First-principles data

compound	system	method	remark	result
a single Mg adatom on bare monoclinic HfO2(-111)	unreacted with the surface	r²SCAN+rVV10	this method missed its lab check; rests on an intact structure that is metastable against reacting with the surface	single-atom adsorption strength relative to the gas-phase atom (higher = more strongly bound) 0.99 eV
the reaction Ru(cymene)(tmm)* → Ru(cymene)* + tmm* on Ru(0001) precovered with 10.1 H per nm²	1.59 nm² cell, cymene: p-cymene, tmm: trimethylenemethane	optB88-vdW//rev-vdW-DF2	the same calculation in rev-vdW-DF2 missed its lab check on clean surfaces' barriers; the search may have missed a lower arrangement of the layer; the path may rise further; only an estimate, as no saddle converged	forward barrier Ea,fwd, referenced to the adsorbed reactant 0.17 eV